DFT results

Q: What does r2SCAN give for Hf$_{10}$AgSb$_5$ (space group I422, no. 97)?
A: The plasma frequency ω$_p$ is 2.44 eV, the √⟨v_F²⟩ is 3.17 ×10⁵ m/s, the resistivity–mean free path product (ρλ) is 28.9 ×10⁻¹⁶ Ω m², the minimum plasma energy ħω_p is 1.59 eV, the largest principal value of ω$_p$ is 3.57 eV and the ρλ along the most favorable axis is 14.7 ×10⁻¹⁶ Ω m².

Task: estimate the r2SCAN result for Ho$_7$Au$_2$Te$_2$ (space group C2/m, no. 12).
Answer: avg. Bader charge (Ho) 1.22 e, avg. Bader charge (Au) -2.67 e and avg. Bader charge (Te) -1.61 e